Nb-W-Mo compound Nb3W2Mo2 in R-3m, (10-11) surface, 3.8 Å thick film; optPBE-vdW; density of states N(E) averaged over approximately EF ± 0.2 eV 1.301 states/eV per atom
Cr-Ir-Ni compound CrIrNi, slab cut parallel to the (010) plane, thickness: approx. 8 Å, indexing: ordered cell; GGA-PBEsol; density of states N(E) averaged over approximately EF ± 0.2 eV 1.006 states/eV per atom
Cu-In compound CuIn3 in P21/m, (110) surface, 3.5 Å thick film; optPBE-vdW; density of states N(E) averaged over approximately EF ± 0.2 eV 0.473 states/eV per atom
Heusler CeCu2In, (110) surface, 9.4 Å thick film; BEEF-vdW; density of states N(E) averaged over approximately EF ± 0.2 eV 1.646 states/eV per atom; near-EF spin polarization 48.89 %; maximum atom-resolved spin moment 0.983 Bohr magnetons
Ti-Ni compound TiNi8 in I4/mmm, (100) surface, 3.7 Å thick film; r²SCAN; density of states N(E) averaged over approximately EF ± 0.2 eV 1.097 states/eV per atom; near-EF spin polarization -62.02 %; maximum atom-resolved spin moment 0.844 Bohr magnetons
NiAl in P3m1, (11-20) surface, 8.2 Å film; r²SCAN; density of states N(E) averaged over approximately EF ± 0.2 eV 0.704 states/eV per atom
Sn3Te in P4/mmm; LDA; density of states N(E) averaged over approximately EF ± 0.2 eV 0.460 states/eV per atom
Mg2Y3In in P-3m1, (10-10) surface, 9.1 Å film; rev-vdW-DF2; density of states N(E) averaged over approximately EF ± 0.2 eV 1.229 states/eV per atom
Rh-Pd compound RhPd in P3m1, (11-20) surface, 8.1 Å thick film; rev-vdW-DF2; density of states N(E) averaged over approximately EF ± 0.2 eV 1.759 states/eV per atom
Ti-Ir-Au compound Ti4IrAu in P4/mmm, (110) surface, 6.4 Å thick film; GGA-PBEsol; density of states N(E) averaged over approximately EF ± 0.2 eV 1.492 states/eV per atom
Ti-Ru compound TiRu, slab cut parallel to the (110) plane, approximately 9 Å thick, with Fe on the outermost Ti sites; GGA-PBEsol; density of states N(E) averaged over approximately EF ± 0.2 eV 0.784 states/eV per atom; near-EF spin polarization -27.81 %; maximum atom-resolved spin moment 3.024 Bohr magnetons
platinum monoboride (PtB) in I4/mmm, (100) surface, 3.8 Å thick film; LDA (remark: doubtful); density of states N(E) averaged over approximately EF ± 0.2 eV 0.457 states/eV per atom
niobium cobalt phosphide (NbCoP) in Pnma, (010) surface, 5.4 Å thick film; mBEEF; density of states N(E) averaged over approximately EF ± 0.2 eV 0.898 states/eV per atom
CaIn2Ir4Ge4, (001) film, about 13 Å thick (on the ordered crystal's own axes), with Pb for the outermost Ge; r²SCAN; density of states N(E) averaged over approximately EF ± 0.2 eV 0.407 states/eV per atom
MoPt2 in Immm, (100) surface, 6.9 Å film; GGA-PBEsol; density of states N(E) averaged over approximately EF ± 0.2 eV 1.107 states/eV per atom
SrMgZnGa2 in I-4m2, (100) surface, 6.5 Å film; r²SCAN; density of states N(E) averaged over approximately EF ± 0.2 eV 0.581 states/eV per atom
Hf3SSe2Te3 in R3, sheet, 2 layers; GGA-PBEsol; density of states N(E) averaged over approximately EF ± 0.2 eV 0.228 states/eV per atom
tungsten molybdenum carbide (W3MoC4) in P-6m2, (11-20) surface, 5.8 Å thick film; r²SCAN; density of states N(E) averaged over approximately EF ± 0.2 eV 0.525 states/eV per atom
Mg-In-Al compound Mg5In6Al in Immm, (001) surface, 20.4 Å thick film; HSE; density of states N(E) averaged over approximately EF ± 0.2 eV 0.359 states/eV per atom
SrCd2Ge2 in I4/mmm, (100) surface, 4.5 Å film; rev-vdW-DF2; density of states N(E) averaged over approximately EF ± 0.2 eV 0.398 states/eV per atom
lanthanum bismuth telluride (La2BiTe) in R-3m, (11-20) surface, 9.2 Å thick film; HSE; density of states N(E) averaged over approximately EF ± 0.2 eV 0.464 states/eV per atom
W-Rh compound WRh8, slab cut parallel to the (110) plane, film thickness ~11 Å, {100}-oriented with respect to the parent cubic axes, Co in place of the outermost Rh; HSE (remark: doubtful: the result may owe much to the strain of another method's geometry); density of states N(E) averaged over approximately EF ± 0.2 eV 0.436 states/eV per atom; near-EF spin polarization 9.65 %; maximum atom-resolved spin moment 2.382 Bohr magnetons
Ti-Nb-Pt compound Ti4Nb3Pt2, slab cut parallel to the (10-10) plane, about 8 Å thick, orientation given in the ordered crystal's axes, with gold in place of the outermost platinum; GGA-PBEsol; density of states N(E) averaged over approximately EF ± 0.2 eV 1.124 states/eV per atom
Mg-La-Y compound MgLa2Y in P4mm, (110) surface, 10.4 Å thick film; r2SCAN+D3(BJ); density of states N(E) averaged over approximately EF ± 0.2 eV 1.319 states/eV per atom
Pd-In compound PdIn2, slab cut parallel to the (111) plane, approximately 7 Å thick, with Al on the outermost In sites; r²SCAN (remark: doubtful); density of states N(E) averaged over approximately EF ± 0.2 eV 0.395 states/eV per atom
barium calcium antimonide (BaCaSb) in P4/nmm; vdW-DF2; density of states N(E) averaged over approximately EF ± 0.2 eV 1.776 states/eV per atom
silver telluride (Ag3Te) in Pm-3m; HSE; density of states N(E) averaged over approximately EF ± 0.2 eV 0.171 states/eV per atom; average Fermi velocity 11.71 10⁵ m/s
Nb-Pd compound Nb5Pd2 in I4/mmm; HSE; density of states N(E) averaged over approximately EF ± 0.2 eV 0.703 states/eV per atom
palladium aluminum antimonide (Pd8Al2Sb) in C2/m, (110) surface, 11.6 Å thick film; GGA-PBEsol; density of states N(E) averaged over approximately EF ± 0.2 eV 0.404 states/eV per atom
Ir-Pt compound Ir3Pt in I4/mmm, (100) surface, 7.7 Å thick film; vdW-DF2; density of states N(E) averaged over approximately EF ± 0.2 eV 1.449 states/eV per atom
HfNi6Si6 in P6/mmm, (10-11) surface, 3.7 Å film; SOGGA; density of states N(E) averaged over approximately EF ± 0.2 eV 0.840 states/eV per atom
Rh-Ni-Cu compound RhNi4Cu4 in I4/mmm, (110) surface, 10.7 Å thick film; HSE; density of states N(E) averaged over approximately EF ± 0.2 eV 0.229 states/eV per atom; near-EF spin polarization 19.38 %; maximum atom-resolved spin moment 1.007 Bohr magnetons